Calculated properties

crystal & space group & case & theory & remark & result \\
\hline
t-hafnium(IV) oxide & - & nitrogen dopant on an oxygen site & DFT-HSE06 & - & dNN(N–O) at q = +1 1.46 angstrom; displacement of N from the lattice site in charge state +1 0.01 angstrom; dNN(N–Hf) at q = -1 2.04 angstrom; displacement of N from the lattice site in charge state -1 0.11 angstrom \\
rhombohedral YOF & R-3m & N on F's site & DFT-r2SCAN & - & dNN(N–O) at q = +4 1.28 angstrom; displacement of N from the lattice site in charge state +4 0.45 angstrom; dNN(N–O) at q = +3 1.37 angstrom; displacement of N from the lattice site in charge state +3 0.23 angstrom; dNN(N–O) at q = +2 1.28 angstrom; displacement of N from the lattice site in charge state +2 1.30 angstrom \\
cubic dysprosium sesquioxide & Ia-3, #206 & nitrogen interstitial & DD-RSH-CAM & - & dNN(N–O) at q = +3 1.24 angstrom; dNN(N–O) at q = +2 1.32 angstrom; dNN(N–O) at q = 0 1.32 angstrom; dNN(N–O) at q = -1 1.46 angstrom \\
monoclinic ZrO2 & P21/c & N on O's site, on the 4e site with 3 Zr + 1 O neighbours at a mean 2.21 Å & DD-RSH-CAM & - & dNN(N–O) at q = +2 1.36 angstrom; displacement of N from the lattice site in charge state +2 0.73 angstrom; dNN(N–O) at q = +1 1.46 angstrom; displacement of N from the lattice site in charge state +1 0.56 angstrom; dNN(N–Zr) at q = 0 2.12 angstrom; displacement of N from the lattice site in charge state 0 0.05 angstrom \\
bixbyite diindium trioxide & - & nitrogen interstitial & DFT-HSE06 & - & dNN(N–O) at q = +3 1.25 angstrom; dNN(N–O) at q = +2 1.34 angstrom; dNN(N–O) at q = +1 1.24 angstrom; dNN(N–O) at q = 0 1.34 angstrom \\
ceria (ceric oxide) & Fm-3m, #225 & nitrogen dopant on an oxygen site & DD-RSH-CAM & this charge state isn't settled & dNN(N–O) at q = +2 1.34 angstrom; displacement of N from the lattice site in charge state +2 0.56 angstrom; dNN(N–Ce) at q = -1 2.30 angstrom; displacement of N from the lattice site in charge state -1 0.00 angstrom \\
cubic yttrium sesquioxide & - & nitrogen dopant on an oxygen site & DFT-HSE06 & - & dNN(N–O) at q = +3 1.26 angstrom; displacement of N from the lattice site in charge state +3 1.10 angstrom; dNN(N–O) at q = +2 1.38 angstrom; displacement of N from the lattice site in charge state +2 0.95 angstrom; dNN(N–Y) at q = 0 2.29 angstrom; displacement of N from the lattice site in charge state 0 0.09 angstrom \\
paratellurite (tellurium(IV) oxide) & - & nitrogen dopant on an oxygen site & DFT-HSE06 & this charge state isn't settled & dNN(N–O) at q = +5 1.22 angstrom; displacement of N from the lattice site in charge state +5 2.30 angstrom; dNN(N–O) at q = +2 1.30 angstrom; displacement of N from the lattice site in charge state +2 0.35 angstrom; dNN(N–Te) at q = -1 1.90 angstrom; displacement of N from the lattice site in charge state -1 0.24 angstrom \\
magnesium monoxide & - & nitrogen dopant on an oxygen site & DFT-HSE06 & - & dNN(N–O) at q = +3 1.28 angstrom; displacement of N from the lattice site in charge state +3 1.06 angstrom; dNN(N–Mg) at q = +1 2.20 angstrom; displacement of N from the lattice site in charge state +1 0.00 angstrom; dNN(N–Mg) at q = 0 2.13 angstrom; displacement of N from the lattice site in charge state 0 0.00 angstrom \\